Simulation summary

With ωB97X-D3(BJ), we obtain for gaseous PbS2 (name: lead disulfide) a center–ligand internuclear distance R(Pb–S) of 2.223 Å and a S-Pb-S bond angle of 180 deg. With ωB97M-V without VV10//ωB97X-D3(BJ), we obtain for gaseous GeH3(tBu) (name: (tert-butyl)germane) (remark: not checked against measurements) a static electronic polarizability (αxx + αyy + αzz)/3 of 12.6 Å³. Calculations on the aqueous cleavage of the Si-Ge bond of SiH-Ge at a corner of a ten-atom cage cut from silicon and capped with H, as on a (111) face, with Si elsewhere (a cluster model of SiGe) by OH⁻ (3 further explicit waters, etchant at 1 mol/L, direct path with no adduct) with ωB97M-V/SMD//B3LYP-D4 (remark: this method missed its lab check; ωB97M-V's barriers for Ge and SiGe are far above those from measured etch rates) yield a ΔG‡ component at 25 °C from the electronic energy in vacuum of -87.9 kJ/mol, an implicit solvation contribution to the free energy barrier at 25 °C of 87.0 kJ/mol, a zero-point component ΔE_ZPE of the Gibbs activation energy at 25 °C of -0.5 kJ/mol, a thermal enthalpy component of the free energy barrier at 25 °C of 0.4 kJ/mol and an entropic component of the activation free energy (−TΔS, 25 °C) of 53.6 kJ/mol. With HSE06 on r2SCAN geometries, we obtain for an O atom (bonded to 2 In and 2 Zn at 2.05 to 2.15 Å) in amorphous mixed oxide of indium, gallium and zinc in the atomic proportions 4:1:1 (defect-free, quenched sample 2) (remark: such values missed their lab check; a learned potential made the glass) a C_Q (e²qQ/h) of ¹⁷O of -1.42 MHz. Calculations on an O atom (bonded to 4 Zn; 3.44 Å from the defect) at interstitial H (charge +1; as a hydroxyl; nearest metals Zn at 2.2 Å, Zn at 2.3 Å, In at 2.7 Å, In at 2.8 Å and Zn at 2.9 Å) in amorphous In-Zn oxide (In:Zn = 1:3) with r²SCAN (remark: such values missed their lab check; a learned potential made the glass) yield a C_Q (e²qQ/h) of ¹⁷O of 1.97 MHz and an electric-field-gradient (EFG) asymmetry η of 0.41. With RPBE-D3//r2SCAN+rVV10, we obtain for SiCl2 on H-terminated Si0.5Ge0.5(100)-(2×1), with one H per dimer atom (coverage 0.82 per nm², reacted: its Si on 1 Ge and 1 Si, inserted into a surface bond, and in the surface 1 Ge-Si bond opened) (remark: not checked against measurements; one random arrangement of the alloy; other products may be lower) a reaction energy for chemisorption from the gas, with reaction at the surface (negative = exothermic) of -1.94 eV. Calculations on the reaction RuO(EtCp)* → Ru(EtCp)* + O* on Ru(10-15) with rev-vdW-DF2 yield a length of the breaking Ru-O bond in the transition state of 2.30 Å, a TS imaginary mode frequency with a frozen slab (absolute value) of 116 1/cm, a net Bader charge of the adsorbate at the transition state of -0.91 e and a ΔZPE‡ (forward) of 0.07 eV. Calculations on Cu on Si's site in 4H-SiC (space group P63mc) (4H polytype, hexagonal (h) Si site, neutral, 3 unpaired electrons, averaged over directions) with r2SCAN + T-matrix and Boltzmann transport (remark: this method missed its lab check; leaves out scattering by the defect's spin or reorientation; rough, as it's largely extrapolated to long waves) yield a phonon thermal conductivity at 300 K and a defect density of 1 × 10²¹ cm⁻³ of 85.3 W/mK. With r2SCAN+rVV10, we obtain for a free-standing (111) film of 4 cation layers cut from polar orthorhombic (Pca21) Hf0.5Zr0.5O2 (polar axis c, Hf and Zr in alternate planes, with 4 H2O taken up on each face and 1 × (H⁺ taken off on the positive face and H⁺ added on the negative face) per 45 Å² cell) (remark: not checked against measurements; some molecules are loosely bound and turn easily; sensitive to the arrangement of H; the k-mesh can miss a band edge) an EA (bulk band edge, positive polar face) of 1.38 eV and an Eea relative to the bulk conduction-band edge (negatively polarised face) of 0.77 eV. With r²SCAN, we obtain for interstitial H near the interface of Hf0.5Zr0.5O2/SiO2 on Si(001) (2.0 Å into the amorphous Hf0.5Zr0.5O2 from interface 3, the second interface of SiO2 with Hf0.5Zr0.5O2, bonded to 1 O at charge +1, bonded to 1 Hf + 1 Zr at charge -1) (remark: one site in one model; its depth differs with its charge; the same calculation in HSE06 missed its lab check) an E(+1/-1) − EV, with EV of Si of 0.12 eV. Calculations on [MoO2(C2H3O3)(OH)(H2O)] dissolved in water (octahedral, singlet, ligand bound by 1 alcohol OH and 1 carboxyl O, protonated at coordinated alcohol O; ligand, in any protonation state: glycolate) with ωB97M-V/SMD//B3LYP-D4 with 12 explicit outer waters yield a total charge on the outer waters from IAO population analysis of 0.17 e. With rev-vdW-DF2, we obtain for the reaction of adsorbed NH with adsorbed O to give adsorbed OH and adsorbed N on the Si-terminated (110) surface of Mo5Si3 a length of the breaking N-H bond in the transition state of 1.34 Å, a H-O bond length in the transition state (forming bond) of 1.21 Å, a TS imaginary mode frequency with a frozen slab (absolute value) of 1326 1/cm, a net Bader charge of the adsorbate at the transition state of -2.41 e and a ΔZPE‡ (forward) of -0.15 eV. With HSE06-D3(BJ)//r2SCAN+rVV10, we obtain for MoCl5 adsorbed on a full inhibitor layer of benzoic acid (bound by PhCOOH + NH2* → C7H5O2* + NH3; 4.3 per nm²), less one molecule per cell, on amorphous Si3N4 with 4.3 NH2 and 4.3 NH per nm² (1.16 nm² cell) (remark: not checked against measurements; its electronic state is in doubt; one patch of a glass that a learned potential made; the slab has a lower form) a molecular adsorption energy (negative if bound) of -0.66 eV. Calculations on Cu at the Mo(110)/TiN(001) coincidence interface (one solute atom per 0.84 nm², matched at 12:10 surface cells, rotated by 26.2°, TiN strained by -1.9% and -4.1%) with GGA-PBEsol (remark: the same calculation in r2SCAN missed its lab check; an idealized interface, with no sites tried inside the TiN; the fracture surfaces are metastable) yield a solute-induced change in the work of separation per solute atom in the Rice-Wang model, solute on the Mo side after fracture (negative = embrittling) of -0.87 eV. With r2SCAN-D4//ωB97X-D3(BJ), we obtain for gaseous NiOBr⁻ (triplet, anion of: bromooxonickel) (remark: the singlet is spin-contaminated, so the true gap is probably about twice this) a S–T gap E_singlet − E_triplet (without ZPVE) of 0.44 eV. Calculations on a C atom (bonded to 2 H, C and Ga; one of 2 alike) of intact adsorbed GaEt3 on clean α-Al2O3(0001) (coverage 0.73 per nm²) with HSE06 ΔSCF on r2SCAN+rVV10 geometries (remark: not checked against measurements; at best metastable, as a reacted form is lower) yield a core-level C 1s binding-energy shift (relative to C bonded to 2 H, C and Ga in gaseous GaEt3) of -0.28 eV. With HSE06 on r2SCAN+rVV10 geometries, we obtain for zincblende GaN with 41.7% Gd cation substitution (stress-free, one quasi-random Ga28Gd20N48 cell) (remark: this method missed its lab check; 4f levels left out) a calculated energy band gap (counting any defect levels) of 2.5 eV. Calculations on the gas-phase ion-pair formation e⁻ + InMe(SiH3) → InMe⁺ + SiH3⁻ + e⁻ with r2SCAN-D4//ωB97X-D3(BJ) (remark: not checked against measurements) yield a thermochemical threshold Eth(0 K) of 7.12 eV. Calculations on the gas-phase ion-pair formation e⁻ + SnCl3(SMe) → SnCl2(SMe)⁺ + Cl⁻ + e⁻ with r2SCAN-D4//ωB97X-D3(BJ) (remark: not checked against measurements) yield a thermochemical threshold Eth(0 K) of 7.84 eV. With harmonic transition-state theory on optB88-vdW//rev-vdW-DF2, we obtain for Ti(CH3)Cl(ads) → Ti(CH3)(ads) + Cl(ads) on Al-terminated Al3Ti(110) (remark: the same calculation in rev-vdW-DF2 missed its lab check on barriers; the program warned about an electronic state) a log10 of the forward rate constant in s⁻¹ at 200 °C of 1.0, a log10 of the forward rate constant in s⁻¹ at 300 °C of 3.0, a log10 of the forward rate constant in s⁻¹ at 400 °C of 4.5 and a log10 of the site-normalized backward rate constant in s⁻¹ at unit coverages, 300 °C of 10.5. Calculations on cubic CoAl (space group Pm-3m) with RPBE on rescaled PBEsol geometries yield a DOS_bulk(EF) of 0.374 states/(eV atom). Calculations on the elementary step BH3* + * → BH2* + H* on Co(0001) with harmonic transition-state theory on optB88-vdW//rev-vdW-DF2 (remark: the same calculation in rev-vdW-DF2 missed its lab check on barriers) yield a log10 of the forward rate constant in s⁻¹ at 200 °C of 10.6, a log10 of the forward rate constant in s⁻¹ at 300 °C of 11.1, a log10 of the forward rate constant in s⁻¹ at 400 °C of 11.5, a log10 of the site-normalized backward rate constant in s⁻¹ at unit coverages, 300 °C of 10.7 and a reactive sticking coefficient at 300 °C (log10) of 0.0. Calculations on one Ar atom in a-Si2N2O (at one cell's bottleneck, in a ring of 5 Si, 4 N and 1 O atoms, centred 1.82 Å from the nearest atom of the undisturbed glass, closest contact Ar to O 2.37 Å) with r2SCAN+rVV10 (remark: not checked against measurements; a learned potential made the glass) yield an ETS − E_gas for permeation (TS: highest point of the easiest path through the glass, gas: free-gas reference state) of 5.56 eV, a bottleneck energy of the easiest diffusion path through the glass, relative to the most stable site of 5.46 eV and a change in the permeation barrier due to zero-point motion of 0.04 eV. With RPBE//rev-vdW-DF2, we obtain for the elementary step *O3 → *O2 + *O on Ir(111) in the presence of 1.2 adsorbed MeCp per nm² (1.61 nm² cell) (remark: an adsorbed state may be short-lived; it may split as it lands; no saddle, as the path falls straight to the products) an energy barrier of the proposed pathway from the adsorbed reactant of 0.05 eV.